DFT results

B3LYP-D4/C-PCM predicts that the aqueous-phase intermediate in acid hydrolysis of the In-As bond of cluster In(OH)2(H2O)-AsH2 (InAs model) with H3O⁺ (no further explicit waters, etchant at 1 mol/L, hydrolysis; at this point: with the bond whole and no new group other than water on the metal) has an In–As(leaving group) distance of 2.642 Å.